First-principles data

compound	case	theory	remark	shortest bond length O-Ti [Å]	longest bond length O-Ti [Å]	bond length O-Ti (to the adsorbate) [Å]
bare anatase-phase TiO2 (101) substrate	surface O atom (bonded to 2 Ti, and to Ti of the adsorbate; 0.1 Å above the adsorbate-free surface's top heavy atom) beside the adsorbed product of the step Ti(OiPr)4 → Ti(OiPr)3* + OiPr*, areal coverage of 0.86 per square nanometer	r2SCAN+rVV10	the product may have lower forms	2.03	2.06	1.84